Simulation summary

HSE06 + SOC gives electrons in Y(NH3)(BH4)3 in Cmc21 a thermopower at 900 K for a doping level of 1e+18 cm⁻³ of -670 μV K⁻¹, a thermopower at 900 K for a doping level of 1e+19 cm⁻³ of -472 μV K⁻¹, a thermopower at 900 K for a doping level of 1e+20 cm⁻³ of -274 μV K⁻¹ and a thermopower at 900 K for a doping level of 1e+21 cm⁻³ of -86 μV K⁻¹.